Within r²SCAN, Bi2RuO6 [P4_2/mnm, tetragonal] is found to have a formation enthalpy of -1.1 eV atom⁻¹.